First-principles data

r2SCAN+rVV10 run on CuZnSn2As4 in I-4 finished: mean ε2 over 800–2500 nm (interband only, no Drude term) = 6.2
r²SCAN run on AuSbF6 in P-1 finished: bulk modulus B = 16 GPa
r²SCAN run on ZnGa3Al in P-1 finished: V_zz(Zn) = -3.09 ×10²¹ V/m², electric field gradient asymmetry η at the zinc nucleus = 0.53, magnitude of e²qQ/h at the Zn site = 9.13 MHz, highest Zn NQR frequency = 2.61 MHz, V_zz(Al) = -1.75 ×10²¹ V/m², electric field gradient asymmetry η at the aluminum nucleus = 0.22
r²SCAN run on LiBaCuAs2 in I-4m2 finished: number of electrons in occupied 4p states per As atom = 4.3, As 4p-band center vs. E_F (occupied states) = -3.14 eV
r2SCAN+U run on K2Sr2PuO6 in C2/m finished: V_zz(K) = -3.17 ×10²¹ V/m², electric field gradient asymmetry η at the potassium nucleus = 0.13, magnitude of e²qQ/h at the K site = 4.62 MHz, highest K NQR frequency = 2.32 MHz, V_zz(Sr) = 8.82 ×10²¹ V/m², electric field gradient asymmetry η at the strontium nucleus = 0.28
HSE06 run on Sm2Co(SO4)2(TeO3)2 in P-1 (remark: 4f levels left out) finished: calculated energy band gap = 4.7 eV
r²SCAN run on YbCoGeH in P4/nmm finished: Yb-site μ_spin magnitude (incl. SOC) = 0.18 Bohr magnetons, net spin magnetic moment including spin–orbit interaction = 0.17 μB per formula unit
r2SCAN shifted to the HSE06 gap run on TlGaO2 in Ima2 finished: direct absorption onset at α = 1 μm⁻¹ = 3.39 eV, calculated absorption edge offset above E_g = 0.13 eV, direct absorption onset at α = 10 μm⁻¹ = 3.79 eV, direct optical absorption coefficient α at λ = 589 nm = 0.00 per μm, ideal solar conversion efficiency of a 0.5 micron thick PV cell without phonon-assisted absorption = 1.7 %
r²SCAN run on Nb12ZnIn3 in Pmmm finished: wavelength at the reflectance minimum = 490 nm, R at the reflectance dip = 54 %
r²SCAN run on HfTiCoRh in F-43m finished: ΔE_f = -0.6 eV/atom
r²SCAN run on AlB2-type LuB2 in P6/mmm finished: Bader partial charge averaged over Lu sites = 1.61 e, Bader partial charge averaged over B sites = -0.80 e
r2SCAN+rVV10 run on BaSrRu2Si2 in P4mm finished: wavelength at the reflectance minimum = 700 nm, R at the reflectance dip = 26 %